First-principles data

r2SCAN predicts that LuAuSi (P63/mmc) has a formation energy per atom of -0.82 eV per atom.